Simulation summary

Cu3Ni3Co (space group R3m) / EAM (force field) (remark: without LO-TO splitting) / maximum zone-center phonon frequency (no LO-TO splitting): 308 cm⁻¹
Zr4CN(110) (space group I41md), 8.1 Å slab / HSE06 / theoretical energy band gap: 0.00 eV